Te-doped AlAs (F-43m, 6.25% of As sites substituted, 1.4×10²¹ cm⁻³), periodic dopants in the neutral charge state, lattice vectors of the r2SCAN-relaxed undoped host, spin-orbit effects omitted
functional: LAK on r²SCAN geometries
remark: not checked against measurements
free electrons per dopant: 1

In-Ga-Zn oxide (amorphous, 2:1:1 metal atomic ratio), Zn atom (bonded to 4 O; 3.51 Å from the defect) at an O vacancy holding one H (charge -1; as H on metal; the missing O was bonded to 1 In and 2 Ga; nearest metals Ga at 1.9 Å, Ga at 2.0 Å, In at 2.3 Å, In at 3.0 Å and Zn at 3.5 Å)
functional: DFT (r2SCAN)
remark: not checked against measurements; a learned potential made the glass; it may ionize in a larger cell; metals trap two of the electrons, and in HSE06 such forms are almost never as stable as charge +1; without the cell's charged background, about 0.2 eV higher per unit of positive charge; with the core hole its sign may differ
Zn 1s binding energy shift in the initial-state approximation, relative to the Zn mean in the pristine film: -0.36 eV
initial-state Zn 1s core-level binding energy shift relative to the same atom in the defect-free structure: -0.10 eV

wurtzite zinc oxide, Rh atom occupying a Zn lattice site, neutral defect with 3 unpaired electrons, concentration 1 × 10²⁰ cm⁻³
functional: PBEsol (partly with r²SCAN force constants) + T-matrix and Boltzmann transport
remark: the same calculation in r2SCAN missed its lab check; leaves out scattering by the defect's spin or reorientation
κ<sub>L</sub> (⊥ c, 300 K): 27.1 W m⁻¹ K⁻¹
phonon thermal conductivity parallel to the c-axis at T = 300 K: 31.4 W m⁻¹ K⁻¹

SiCl3CH3 adsorbed on Co/Si-terminated CoSi2(110)
functional: optB88-vdW//rev-vdW-DF2
remark: the same calculation in rev-vdW-DF2 missed its lab check on binding energies
G<sub>ads</sub> (harmonic), 10 Pa, 200 °C: 0.63 eV
G<sub>ads</sub> (harmonic), 10 Pa, 300 °C: 0.87 eV
G<sub>ads</sub> (harmonic), 10 Pa, 400 °C: 1.10 eV